Simulation summary

monoclinic HfO2 (P21/c, monoclinic), hydrogen-lanthanum pair (H_i–La_Hf), charge -1, spin 1/2, about C1 symmetry by r²SCAN on HSE06 geometries (remark: this charge is never the stable one) => total spin population on the H atoms 0.01 electrons, total spin population on the Hf atoms 0.64 electrons, total spin population on the La atoms 0.00 electrons, total spin population on the O atoms 0.34 electrons
diamond cubic Si (Fd-3m), Pd on Si's site next to interstitial H, charge 0, spin 1/2, about C1 symmetry by DD-PBE0 on HSE06 geometries => total spin population on the H atoms 0.02 electrons, total spin population on the Pd atoms 0.17 electrons, total spin population on the Si atoms 0.80 electrons